DFT results

r2SCAN meta-GGA predicts that intermetallic La2Mg2Ni15 [R-3m] has a calculated band gap of 0.00 eV. r2SCAN+rVV10 gives C3H18N9O8Ta [Pc] an electrons per atom (filled shells, N 2p) of 4.2, a band centre from the valence band top (filled shells, N 2p) of -5.52 eV, an electrons per atom (filled shells, H 1s) of 0.5 and a band centre from the valence band top (filled shells, H 1s) of -7.97 eV. r2SCAN+rVV10 gives PdPtAuTe4 [Imma] a colour CIELAB (L*) of 75, a colour CIELAB (a*) of 1, a colour CIELAB (b*) of -4 and a colour CIELAB (C*) of 4. r2SCAN meta-GGA predicts that the barium rhodium silicide BaRh3Si2 [Imma] has a colour CIELAB (L*) of 76, a colour CIELAB (a*) of -1, a colour CIELAB (b*) of 3 and a colour CIELAB (C*) of 3.